Calculated properties

We ran hybrid DFT (HSE06) on Cs3RbKNaAs2 (P3m1) and found that its ΔE_mix vs. P-6m2 Rb4KNaAs2 and P-6m2 Cs4KNaAs2 is 3.303 meV atom⁻¹.
When the point defect Va_{Al}⁰ (next to 4 As) in Al3PAs2 (I-4m2, No. 119) (calculated in a cell of 30 atoms) is calculated with DFT-PBEsol (remark: doubtful), the reflectance at 589 nm is 24.77 %, the real part of the complex refractive index at 589 nm is 2.961, the Im(ñ) at 589 nm is 0.235, the real part of the complex refractive index at 193 nm is 1.095 and the Im(ñ) at 193 nm is 2.511.
We ran hybrid DFT (HSE06) on Al2BAs3(100) (I-4m2, No. 119) (9.4 Å thin film) and found that its calculated electronic band gap is 0.4 eV.
We ran r²SCAN+SOC on La5AgSn2 (I4/mmm, No. 139) and found that its average DOS within approximately ±0.4 eV of the Fermi level is 1.022 states/eV per atom.
We ran DFT (r2SCAN) on Al substituting for Si (next to 3 Co and 6 Zr) in ZrCoSi (P21/m) (1 in 12) and found that its substitutional energy is 1.5 eV.
When a neutral Co-on-Ni antisite in Ti2CoNiSi2 (Pmc21) (24-atom cell, from the pure elements) is calculated with hybrid DFT (HSE06) (remark: doubtful: it includes the strain energy of another functional's geometry), the defect formation energy is 0.6 eV.
When the (010) surface of AlNbO4 (C2/c) (5.0 Å film) is calculated with hybrid DFT (HSE06), the conduction band minimum below the vacuum level is 3.0 eV.
We ran GW (G0W0 from r²SCAN) on Hf4S2Se5Te (Pm) and found that its calculated maximum gap around the Fermi energy is 0.619 eV and its calculated occupied-unoccupied gap is 0.619 eV.